{"compound": "NiTa", "space_group": "P4/nmm", "method": "SevenNet-l3i5 (machine-learned potential)", "incompressibility [GPa]": 246}
{"compound": "LaY3Sb2Se2", "space_group": "Pm", "system": "-1% biaxial strain in the (100) plane", "method": "PET-OMAD-S (machine-learned potential)", "lowest ω_opt(Γ) (< 0 if imaginary) [cm⁻¹]": 62.26}